Computed values

- BN in F-43m, Na on B's site, charge -2, no free-carrier scattering, 1e20 defects/cm³: r²SCAN + T-matrix and Boltzmann transport (remark: this method missed its lab check on dopants that give free carriers; the defect's scattering is probably a little low) mean defect scattering rate of 3 THz phonons 0.52 ns⁻¹, mean defect scattering rate of 4 THz phonons 2.1 ns⁻¹, mean defect scattering rate of 6 THz phonons 36 ns⁻¹, mean defect scattering rate of 8 THz phonons 560 ns⁻¹, mean defect scattering rate of 12 THz phonons 110 ns⁻¹, mean defect scattering rate of 16 THz phonons 130 ns⁻¹
- low-density amorphous InGaZnO4 (5.53 g/cm³), Zn atom (bonded to 4 O at 1.93 to 2.00 Å), defect-free, quenched sample 7: DFT-r2SCAN (remark: such values missed their lab check; a learned potential made the glass; the sign means little, as η is near 1) QCC C_Q for Zn-67 -17.4 MHz, ηQ 0.95
- (010)-oriented 180° domain boundary in polar orthorhombic Hf0.75Zr0.25O2, space group Pca2_1, with the tetragonal pattern reversed and the polar layers in register, which is locally Pbca, cations ordered with one Zr in each 12-atom cell: DFT-PBEsol (remark: not checked against measurements) γDW -27.6 mJ/m², coherent wall-motion barrier per step with O passing through the cation plane 232.1 mJ/m², change in polarization across the wall, with oxygen crossing the cation plane 134.7 μC cm⁻²
- monoclinic hafnia, Na_Hf, charge -3, no free-carrier scattering, 1e20 defects/cm³, averaged over directions: PBEsol (partly with r²SCAN force constants) + T-matrix and Boltzmann transport (remark: the same calculation in r2SCAN missed its lab check on dopants that give free carriers; the defect's scattering is probably a little low; the host's anharmonic force constants fit less well than usual) reduction in lattice thermal conductivity at 300 K 22 %, added lattice thermal resistivity Δ(1/κL) at 300 K 22 m K/kW
- AlN(0001) with 3/4 ML NH2 and 1/4 ML NH3 on the top-layer Al atoms, reaction N-H* + Hf(MeCp)2Me(OMe) → N-Hf(MeCp)2Me* + MeOH (with that N pulled off the surface, so that the unit has no bond to the surface; Hf(MeCp)2Me(OMe) = methoxo(methyl)bis(methylcyclopentadienyl)hafnium), 1.00 nm² cell, gas at 10 Pa: transition-state theory on HSE06-D3(BJ)//r²SCAN+rVV10 (remark: r2SCAN+rVV10 missed its lab check on sticking probabilities; a higher saddle may lie on the way; a product has no bond to the surface, and might desorb; the polar slab has an unscreened field; with estimated vibrations) log10 of the net rate per site in s⁻¹ at 150 °C, for this reaction in the absence of competing ones -21.5, log10 of the net rate per site in s⁻¹ at 250 °C, for this reaction in the absence of competing ones -17.8, log10 of the net rate per site in s⁻¹ at 350 °C, for this reaction in the absence of competing ones -15.2, log10 of the net rate per site in s⁻¹ at 450 °C, for this reaction in the absence of competing ones -13.3
- regular C-C bond with added H near the interface of SiO2 on the polar faces of 4H-SiC (model 4), 1.1 Å into the 4H-SiC from interface 1, the Si face, (0001), of 4H-SiC against SiO2: DFT-HSE06 (remark: one site in one model; shallow levels aren't counted; the passivant doesn't stay bonded at the defect; the defect moves or rebonds away from this site) equilibrium charge state for EF = E_VBM of 4H-SiC 1 e, defect charge state with the Fermi level at the conduction band edge of 4H-SiC -1 e
- dissociation of adsorbed MoO2Cl2 into adsorbed MoO2Cl and Cl on H-precovered Mo(110) (10.7 H atoms per nm²), 1.12 nm² cell: harmonic transition-state theory on rev-vdW-DF2 (remark: this method missed its lab check on clean surfaces' barriers; may be too fast, as any rise to the separated fragments isn't counted) log₁₀ of the reaction probability per gas-surface collision at 300 °C, without blocking by the layer 0.0
- wurtzite AlN with 8.33% Ca and 8.33% Hf on the cation sublattice, (0001) film at +1% biaxial strain, one quasi-random Al40Ca4Hf4N48 cell: r²SCAN+rVV10 mean Z*⊥(Al), perpendicular to c 2.58 e, average Born effective charge of Al along the c axis 2.73 e, mean Z*⊥(Ca), perpendicular to c 2.14 e, average Born effective charge of Ca along the c axis 2.32 e, mean Z*⊥(Hf), perpendicular to c 3.54 e, average Born effective charge of Hf along the c axis 4.13 e